BEEF-vdW run on monoclinic BiSb2GaSe6 (space group Cm) finished: theoretical smallest valence-to-conduction band gap at the same k-point = 0.658 eV